Simulation summary

r²SCAN+rVV10 predicts that a substrate-free Hf0.5Zr0.5O2 film 8 cation layers thick, cut parallel to the (110) plane of the monoclinic P21/c crystal (Hf and Zr planes interleaved one by one, top and bottom faces each gaining 1 O as peroxide per 38 Å² cell) (remark: not checked against measurements; rough) has a ΔE(S→T) of 3.4 eV. r²SCAN+rVV10 predicts that anatase TiO2 (100) (bulk I41/amd, free-standing slab, 8 cation layers) (2×1 cell of area 72 Å², 3 O added to each side in a peroxo configuration) (remark: not checked against measurements; rough) has a ΔE(S→T) of 2.5 eV.